First-principles data

PBEsol gives ZrO2 (Pca2₁) doped with Ti at 6.25% of the cation sublattice ((111) film, -1% biaxial strain, Zr30Ti2O64 SQS cell, homogeneous polarization switching via the tetragonal phase) (remark: not checked against measurements) a transition-state energy for polarization switching, relative to the initial polar state of 35.2 meV per formula unit, an energy offset of the reversed-polarization state from the starting state, without dopant migration of 0.4 meV per formula unit and a P_s along c (ΔP/2) of 56.6 μC/cm2.
one-shot HSE06 on r²SCAN+rVV10 orbitals and geometries predicts that a free-standing (001) film of 9 cation layers cut from rutile (P42/mnm) TiO2 (bare) (remark: not checked against measurements; the k-mesh can miss a band edge) has a mean ionization potential (IP) of the top and bottom surfaces of 6.80 eV.
PBEsol gives Ti-site V at an ⟨a⟩ edge dislocation of the prismatic slip system in Ti (No. 194) (b = 1/3⟨11-20⟩, ξ ∥ [0001], gliding on (1-100), periodic images of the defect 9.2 Å apart along the line) a d_NN(V) in the bulk of 2.8 Å and a Löwdin atomic charge on V (bulk) of 0.13 e.
ωB97M(2)//PBE0-D3(BJ) predicts that the gas-phase reaction Al(CH3CH(CH3)O)(CH3)2 → Al(CH3)2 + CH3CH(CH3)O (remark: not checked against measurements) has a ΔH_rxn at 298 K of 497.7 kJ mol⁻¹.
transition-state theory on rev-vdW-DF2//r²SCAN+rVV10 gives MoCl5 adsorbed on a full inhibitor layer of butanoic acid (bound by nPrCOOH + OH* → C4H7O2* + H2O; 3.4 per nm²) on amorphous SiO2 with 4.1 OH/nm² (1.45 nm² supercell, gas pressure 10 Pa) (remark: not checked against measurements; one patch of a glass that a learned potential made; the slab has a lower form; with estimated vibrations) a lg θ_eq for molecular adsorption at 400 °C, with no reactions considered of -5.7.
HSE06 on r²SCAN geometries gives an O atom (bonded to 2 Ga and 2 Zn; to 2 Ga and 1 Zn without the defect; 3.42 Å from the defect) at an O vacancy holding one H (charge +1; as H on metal; the missing O was bonded to 3 Ga; nearest metals Ga at 1.9 Å, Ga at 2.4 Å, Ga at 2.6 Å, Ga at 3.0 Å and Zn at 3.3 Å) in amorphous oxide of Ga and Zn in the atomic ratio 2:1 (remark: such values missed their lab check; a learned potential made the glass; includes a lasting rearrangement of the glass) an electric quadrupole coupling constant C_Q of the O-17 nucleus of 4.42 MHz.
HSEsol gives a H_i-Va_Al pair in corundum (Al2O3) (ground-state configuration in each charge state) (remark: not checked against measurements) a lowest principal value of the force dipole tensor at defect charge q = -2, Fermi level at the top of the valence band (positive when it dilates the crystal) of -2.0 eV, an intermediate principal double-force moment of the defect (elastic dipole, positive = expansive), charge -2, Fermi level at the top of the valence band of 8.8 eV and a highest elastic dipole principal value for the defect with charge -2, Fermi level at the top of the valence band (expansion positive) of 13.1 eV.
HSE06-D3(BJ)//r²SCAN+rVV10 predicts that the etch step Br2(g) → Br (on 1 Ga) + Br (on 1 N) (Br2 breaking its Br-Br bond) on bare GaN(10-10) (0.99 nm² cell) has a computed thin-slab energy gap before the reaction step, taking surface states into account of 2.82 eV, an E_HOMO (slab, before reaction, vs. vacuum) of -6.32 eV, a slab conduction band minimum (CBM) including surface states, relative to vacuum, before reaction of -3.50 eV, a computed gap between the highest occupied and lowest unoccupied levels of the thin slab at the TS, including surface states of 2.73 eV and a computed electronic gap of the thin slab model with surface-bound products, counting surface states of 2.31 eV.